* β-Ga2O3 (C2/m), Mn_Ga defect, octahedral Ga site, charge +1, 3 unpaired electrons: r²SCAN on-site force constant of Mn (softest direction) 24.4 eV/Å², on-site force constant of Mn (intermediate direction) 28.2 eV/Å², on-site force constant of Mn (stiffest direction) 29.8 eV/Å²